Simulation summary

Compound, Symmetry, System, Functional, Remark, Highest-frequency Γ mode without LO–TO splitting [1/cm]
B4NPAs2, Pm, -, DFT (r2SCAN), without LO-TO splitting, 856
TaVWRu, P4mm, "-4.5% uniaxial strain along [110], other dimensions held", DFT (r2SCAN), without LO-TO splitting, 320